formula	symmetry	system	method	remark	result
tetragonal SrTiO3	I4/mcm	Ru on Ti's site, charge +1, spin 3/2, about C1 symmetry	PBEsol on HSE06 geometries	some of the distortion may be the host's own	summed spin population Σρ(O) 1.14 electrons; summed spin population Σρ(Ru) 1.73 electrons; summed spin population Σρ(Sr) 0.04 electrons; summed spin population Σρ(Ti) 0.10 electrons
cubic Y2O3	-	vacancy-Si pair (V(O)–Si(Y)), q = +2, S = 1/2, 6-fold coordinated Y site with a mean O–Y distance of 2.28 Å, approximate C1 symmetry	HSE06	-	summed spin population Σρ(O) 0.31 electrons; summed spin population Σρ(Si) 0.01 electrons; summed spin population Σρ(Y) 0.68 electrons